First-principles data

compound & space group & system & theory & remark & result \\
\hline
adsorbed XeF2 on rutile TiO2(110) after fluorination to 5.2 terminal plus 5.2 bridging F per nm² & - & coverage 0.87 per nm², intact & r²SCAN+rVV10 & the surface is metastable, as it has a lower form & net atoms-in-molecules (Bader) charge on the adsorbate 0.01 e; ΔE_vac on adsorption -0.01 eV \\
tetragonal (P42/nmc) Hf0.5Zr0.5O2 co-doped with Y on 6.25% and Ga on 6.25% of the cation sites, with compensating vacancies on 3.12% of the O sites & - & stress-free, one quasi-random Hf14Zr14Y2Ga2O62 cell & GGA-PBEsol & the same calculation in r2SCAN+rVV10 missed its lab check & energy relative to the polar orthorhombic Pca2_1 phase -22.8 meV per formula unit \\
Ga2O3 & C2/m & β-gallia-type structure, axes b < c < a, β = 104°, in shear on (001) along [010], other stresses relaxed & r²SCAN & not checked against measurements & engineering shear strain at peak shear stress 9.4 % \\
amorphous InGaZnO4 & - & O atom (neighbours Ga at 1.91 Å (which has 5 O), Zn at 2.01 Å (5 O), In at 2.08 Å (4 O); 2.61 Å from the defect) at an O vacancy (charge 0; the missing O was bonded to 2 In, 1 Ga and 1 Zn; nearest metals In at 1.8 Å, Zn at 1.9 Å, Ga at 2.2 Å, In at 2.7 Å and Zn at 3.2 Å) & LAK on r²SCAN geometries & such values missed their lab check; a learned potential made the glass & C_Q(¹⁷O) 4.30 MHz; EFG asymmetry parameter η 0.57 \\
HfN & Fm-3m & in tension along [100], other stresses relaxed & r²SCAN & not checked against measurements; approximate; only a few wavevectors were tested & critical true stress σc (phonon instability occurs first) 29.9 GPa; nominal tensile strain at the onset of instability 8.4 % \\
amorphous HfO2 surface bearing 6.7 OH groups per nm² & - & reaction [C5H7O2]* + Hf(NEtMe)4 → NEtMe* + [C5H7O2]Hf(NEtMe)3* (Hf(NEtMe)4 = tetrakis(ethylmethylamido)hafnium) at a full inhibitor layer of acetylacetone (enol) (bound by Hacac + OH* → C5H7O2* + H2O; 3.3 per nm²), less one molecule per cell,, 1.19 nm² cell, gas at 10 Pa & transition-state theory on ωB97M-V//r²SCAN+rVV10 & not checked against measurements; crowded by its periodic images; from a constrained structure, not a true saddle; one patch of a glass that a learned potential made; with estimated vibrations & log10[k(250 °C)/s⁻¹] for the adsorbed precursor state reacting -14.5 \\
clean W(110) surface & - & reaction Si(nBu)(OH)3 → C4H11O3Si* + H* (by O-H scission; Si(nBu)(OH)3 = butyltrihydroxysilane), 1.13 nm² cell & optB88-vdW//r²SCAN+rVV10 & r2SCAN+rVV10 missed its lab check on barriers & transition-state level, with the zero of energy at the separated reactants -1.25 eV \\
Te-doped Si (Fd-3m, 3.9×10²⁰ cm⁻³, 0.781 at.% substitutional Te) & - & periodic array of neutral dopants, at the undoped r2SCAN lattice & r²SCAN & not checked against measurements & change in Fermi level penetration into the conduction band caused by the spin–orbit interaction (undoped host, rigid-band model, matched electron concentration) 0.000 eV \\
CuAl & C2/m & (110) surface, outer planes as cut: Cu/Cu/Al/Cu at depths of 0.0/0.4/0.6/1.0 Å, axes: 12.1 × 4.1 × 6.9 Å & rev-vdW-DF2 & not checked against measurements & E_vac − EF 4.62 eV \\
O3 adsorbed on TiN(111) terminated by a complete O layer on the sites of the next N layer & - & coverage 1.08 per nm², reacted: split into O (on Ti) and O2 (on Ti), 1 O-O bond opened & vdW-DF2 & not checked against measurements; an idealized termination; other products may be lower & reactive chemisorption energy, gas-phase reference (negative = exothermic) -7.26 eV \\
breaking of the Ge-Si bond in a cluster model of SiGe, Ge(SiH3)(OH)2-SiH3, on reaction with F⁻ in the aqueous phase & - & 2 further explicit waters, etchant at 1 mol/L, associative path & PBE0-D3(BJ)/SMD//B3LYP-D4 & this method missed its lab check; the change with temperature is unreliable; ωB97M-V's barriers for Ge and SiGe are far above those from measured etch rates & log₁₀(k_TST/s⁻¹) per bond (80 °C, [etchant] = 1 M) -4.6 \\
gaseous Co(EtCp)H & - & name: (ethylcyclopentadienyl)hydridocobalt & ωB97M-V//ωB97X-D3(BJ) & not checked against measurements; spin-contaminated & IP_vert 8.10 eV \\
AlN & P63mc & wurtzite structure, under a constant hydrostatic pressure of 8 GPa, in shear on (0001) along [1-100], other stresses relaxed, stress and strain counted from the hydrostatic state & RPBE & - & true shear stress at a shear strain of 1.4% 1.58 GPa; true shear stress at a shear strain of 3.5% 3.92 GPa; true shear stress at a shear strain of 7% 7.61 GPa; true shear stress at a shear strain of 10.5% 10.9 GPa; true shear stress at a shear strain of 14% 13.6 GPa; true shear stress at a shear strain of 17.5% 15.8 GPa \\
aqueous [GaBr(H2O)5]²⁺ & - & octahedral, singlet & B3LYP-D4/C-PCM with no outer waters & - & bond length r(O-H) at the H bearing the most positive charge 0.974 Å; vibrational zero-point energy 333.5 kJ mol⁻¹; CN of Ga 6 \\
hexagonal La2O3 & P-3m1 & Ta interstitial (Ta_i) & HSE & a lower state may be missing; spin-orbit coupling matters here, and is left out; less sure for a partly filled d or f shell; r2SCAN misplaces the host's 4f levels; an unsure finite-size correction; the host's gap may be too narrow; this method missed its lab check & E(+5/+3) - E_VBM 3.32 eV; E_CBM - E(+5/+3) 1.96 eV \\
antipolar o-Hf0.5Zr0.5O2 (Pbca) doped with 6.25 cat.% Y and with F on 3.12% of the anion sites & - & stress-free, one quasi-random Hf15Zr15Y2O62F2 cell & r²SCAN+rVV10 & - & effective coordination number of yttrium 7.0; average bond length of Y 2.251 Å; effective coordination number of hafnium 6.9; average bond length of Hf 2.135 Å; effective coordination number of zirconium 6.8; average bond length of Zr 2.150 Å \\
fluorinated monoclinic ZrO2(-111), with 18.0 F per nm² & - & etch step *ZrF4 + HF(g) → *ZrF4-F + H (on 1 O) (HF splitting its H-F bond), at a site with one Zr that starts bonded to O at 1.97, O at 1.99, O at 2.24, F at 2.02, F at 2.07, F at 2.16 and F at 2.36 Å, 1.33 nm² cell & transition-state theory on r²SCAN+rVV10 & not checked against measurements; the surface is metastable, as it has a lower form & common logarithm of the rate in s⁻¹ per empty site for crossing the barrier from the gas at 1 Torr and 250 °C -1.6; common logarithm of the rate in s⁻¹ per empty site for crossing the barrier from the gas at 1 Torr and 600 °C -0.1; log10 of the rate constant in s⁻¹ for reaction from the adsorbed state at 25 °C -6.6; log10 of the rate constant in s⁻¹ for reaction from the adsorbed state at 250 °C 1.7; log10 of the rate constant in s⁻¹ for reaction from the adsorbed state at 600 °C 6.1 \\
Cu80O20 with an amorphous structure & - & melt-quenched & r²SCAN on PBEsol geometries & a learned potential made the glass & density of states at the Fermi level 0.26 states/(eV atom) \\
H–Si(100)(2×1) with one Si–H bond per dimer atom & - & Si atom (in C6H15O3Si; bonded to 3 O, and to Si of the surface) of the adsorbed product of the step Si-H* + Si(OEt)4 → Si-Si(OEt)3* + EtOH, coverage 0.85 per nm² & r²SCAN+rVV10 & the product may have lower forms & smallest bond length d(Si–O) 1.63 Å; d_max(Si–O) 1.64 Å; distance from Si to the surface Si atom it is bonded to 2.35 Å; z coordinate relative to the highest non-hydrogen atom of the slab without adsorbate 2.2 Å \\
cubic BP & - & As interstitial (As_i), charge -1 & GGA-PBEsol & from a small supercell, whose images affect the defect strongly & nearest-neighbor As–B distance 1.95 Å; As–B stretching force constant for the nearest B atom 14.7 eV/Å²; 2nd shortest As-B interatomic distance around As 1.99 Å; radial As–B force constant kr (2nd closest neighbouring B atom) 11.8 eV/Å²; nearest-neighbor As–P distance 2.09 Å; As–P stretching force constant for the nearest P atom 20.6 eV/Å² \\
α-Al2O3 & R-3c & Pd interstitial (Pd_i) & r²SCAN with HSE06 band edges & a lower state may be missing; less sure for a partly filled d or f shell; an unsure finite-size correction; the host's gap may be too narrow & E(+2/+1) - E_VBM 3.69 eV; E_CBM - E(+2/+1) 4.42 eV \\
oxidation of the Ge–Si bond in the SiGe cluster model GeH2(SiH3)-SiH3 by HOCl in aqueous solution & - & 3 further explicit waters, etchant at 1 mol/L, one-step oxidation & ωB97M-V/SMD//B3LYP-D4 & this method missed its lab check & electronic energy of the pre-reaction complex with respect to the separated reactants -21.0 kJ mol⁻¹; electronic energy of the transition state relative to the separated reactants (Ge-O forms, Si-O forms, Ge-Si breaks, O-Cl breaks and H transfer) 48.3 kJ/mol; electronic energy of the post-reaction complex with respect to the separated reactants -394.1 kJ mol⁻¹ \\
SiF2* ⟶ SiF* + F* at the Si-terminated (011) facet of IrSi (lattice constants b < a < c) & - & - & rev-vdW-DF2 & not checked against measurements & ΔE_rxn (species adsorbed separately) 0.13 eV \\
gas-phase ion-pair formation e⁻ + MoCpF → MoF⁺ + Cp⁻ + e⁻ & - & - & B2GP-PLYP-D3(BJ)//ωB97X-D3(BJ) & not checked against measurements & thermodynamic energy threshold E_thr at 0 K 10.34 eV \\
ZrO2 with the monoclinic P21/c structure, Ni acceptors on 6.25% of the cation sublattice, O-site vacancies (3.12%) providing charge compensation & - & stress-free, one quasi-random Zr30Ni2O62 cell & r²SCAN+rVV10 & not checked against measurements & average high-frequency dielectric constant ε∞ 4.83 \\
gaseous RhH(CO)4 & - & name: tetracarbonylhydridorhodium & B2GP-PLYP-D3(BJ)//ωB97X-D3(BJ) & not checked against measurements & IP_vert 9.23 eV; first adiabatic ionization energy 8.39 eV; AEA (anion rearranges) 0.47 eV; VDE (rearranged anion) 1.92 eV \\
gas-phase dissociative electron attachment e⁻ + GaMe(SiMe3) → GaMe + SiMe3⁻ & - & - & PBE0-D3(BJ)//ωB97X-D3(BJ) & not checked against measurements & thermodynamic energy threshold E_thr at 0 K 0.57 eV \\
product complex of the gas-phase reaction Mo(N(CH3)2)4 + SiH3NHSiH3 → Mo(N(SiH3)2)(N(CH3)2)3 + HN(CH3)2 & - & singlet; second reactant: a molecular model of an imide bridge; surface modeled: silicon nitride & ωB97X-D3(BJ) & - & length of the Mo–N bond that is cleaved in the reaction 2.49 Å; bond order (Mayer) of the Mo–N bond broken on going from reactants to products 0.25; length of the H–N bond that is cleaved in the reaction 2.83 Å; bond order (Mayer) of the H–N bond broken on going from reactants to products 0.00; distance between the Mo and N atoms that become bonded in the reaction 2.02 Å; Mayer bond order of the new Mo–N bond made by the reaction 0.70 \\
GaN & P6_3mc & ordered Al-for-Ga substitution (1 per 2 Ga sites), wurtzite structure, neutral GaAlN2 cell of symmetry P3m1, Al fills whole (0001) planes, in tension along [0001], other stresses relaxed & r²SCAN & - & lateral strain ε_lat parallel to [2-1-10] at 1% axial extension -0.2 %; lateral strain ε_lat parallel to [2-1-10] at 2.5% axial extension -0.4 %; lateral strain ε_lat parallel to [2-1-10] at 5% axial extension -0.8 %; lateral strain ε_lat parallel to [2-1-10] at 7.5% axial extension -1.0 %; lateral strain ε_lat parallel to [2-1-10] at 10% axial extension -1.2 %; lateral strain ε_lat parallel to [2-1-10] at 12.5% axial extension -1.3 % \\
amorphous In-Zn-O with In:Zn = 1:1 & - & O atom (neighbours Zn at 1.93 Å (which has 5 O), In at 2.12 Å (6 O), In at 2.15 Å (6 O), In at 2.27 Å (6 O)), defect-free, quenched sample 3, 1 eV broadening, energy scale calibrated to ZnO's measured peak & LAK with a full core hole on r²SCAN geometries & not checked against measurements; a learned potential made the glass & peak absorption cross section at the oxygen K edge (1st peak out of 3) 0.94 Mb; X-ray absorption cross-section σ at the 2nd of 3 O K-edge peaks 0.85 Mb; peak absorption cross section σ_peak at the oxygen K edge (3rd peak out of 3) 0.64 Mb \\
monoclinic (P21/c) ZrO2 with Sc on 6.25% of the cation sites and compensating vacancies on 1.56% of the O sites & - & clamped to the polar phase's (001) plane at +2% biaxial strain, in its own lowest orientation, one quasi-random Zr30Sc2O63 cell & r²SCAN & not checked against measurements & energy relative to the polar orthorhombic Pca2_1 film -81.7 meV per formula unit \\
TiAl3 & I4/mmm & In diffusion via vacancies, on Al's site, paired with a vacancy of Al & r²SCAN & - & Bader charge of In in the lowest-energy configuration -1.12 e; In magnetic moment in the lowest-energy configuration 0.0 Bohr magnetons; relaxation volume Ω_rel of the lowest-energy state 4.6 Å3; nearest indium-aluminum separation in the lowest-energy state 2.74 Å; nearest indium-titanium separation in the lowest-energy state 2.87 Å \\